According to DFT-PBE, ordered Mg₀.₅Zn₀.₅Lu₂Pd (R3̄m) ((0001) biaxial strain, ε = +2.4%) has an a-axis length of 5.076 Å, a c-axis lattice parameter of 23.89 Å, a volumetric mass density of 9.367 g cm⁻³, a nearest-neighbor distance averaged over all atoms of 2.960 Å, a minimum first-shell distance around Mg of 3.115 Å and a largest Mg–ligand distance in the first coordination shell of 3.467 Å. At the PBE0 level, h-boron nitride (P6₃/mmc) shows a calculated energy gap of 5.5 eV. Measurements on it find a band gap of 6.4 eV (hexagonal, approximate). According to DFT-PBE, ZrSiO4 (Imm2) has an a-axis length of 5.902 Å, a lattice parameter b of 10.04 Å, a c-axis lattice parameter of 9.846 Å, a volumetric mass density of 2.087 g cm⁻³, a nearest-neighbor distance averaged over all atoms of 1.714 Å and a minimum first-shell distance around Si of 1.628 Å. In experiments on ZrSiO4 (zircon, I41/amd), the density is 4.7 g/cm³ (mineral). According to DFT-PBEsol, Co₂GdGeSi (I4mm) has a mean density of states in a window of roughly ±0.2 eV centred on EF of 0.667 states/eV per atom, a spin polarisation near the Fermi level of 8.32 % and a largest on-site spin moment of 6.944 μB. At the DFT (LDA) level, CrAgSeTe (R3m) (at 8 GPa) shows a mean density of states in a window of roughly ±0.2 eV centred on EF of 0.555 states/eV per atom, a Fermi-surface average of vF of 2.756 10⁵ m/s, a spin polarisation near the Fermi level of 23.51 % and a largest on-site spin moment of 2.544 μB. According to DFT-PBE, Na₄SiCO₆ (C2) has a volumetric mass density of 2.382 g cm⁻³, a nearest-neighbor distance averaged over all atoms of 1.741 Å, an a-axis length of 5.389 Å, a lattice parameter b of 10.32 Å, a c-axis lattice parameter of 6.189 Å and a lattice angle β of the conventional cell of 112.6 deg. At the DFT-PBEsol level, TiNbCu4 (Amm2) (+1% biaxial strain in the (001) plane, other dimensions held) shows a calculated energy gap of 0.0 eV. At the MACE-MPA-0 (machine-learned potential) level, ordered Ba₀.₅Ca₀.₅TiO₃ (Fm3̄m) shows a VRH shear modulus G of 106.2 GPa, a polycrystalline Young's modulus (Hill) of 266.0 GPa, a stiffness matrix element C11 of 308.0 GPa, a stiffness matrix element C12 of 114.2 GPa, a stiffness matrix element C44 of 112.9 GPa and a ν_VRH of 0.252. According to PET-OMAD-S (machine-learned potential), ordered Sc₀.₅Ga₀.₅N (I4₁/amd) has a ΔHf of -1.1 eV per atom. According to DFT-r2SCAN, Cd2HgSSe2 (I-4m2) has a θD^el of 174.4 K. According to WC, GeSc2Se2Te2 (I-4m2) (-3.6% biaxial strain in the (001) plane) has an E_strain of 37.95 meV per atom and a mean in-plane normal stress in the tension-positive convention of -7.186 GPa. At the DFT-PBEsol level, SnCd₇ (P4/mmm) shows a volume per atom of 22 Å^3/atom. According to DFT-PBEsol, Al₃PAs₂ (P3m1) has an electron effective mass of 0.32 m_e. At the revPBE level, Cu2Te (Cmcm) (remark: doubtful: it includes the strain energy of another functional's geometry) shows a ΔHf of 0.1 eV per atom. When Cu2Te (hexagonal, P6/mmm) is measured, the formation enthalpy is -41.8 kJ/mol (298 K). At the DFT-PBEsol level, InAlO3 (P63/mmc) (at 4.5 GPa) shows a static εr of 10. At the PET-OMat-S (machine-learned potential) level, Ni₅Ir₃Ge₂Si₆ (Pm) (remark: without LO-TO splitting) shows a highest-frequency Γ mode without LO–TO splitting of 436 1/cm.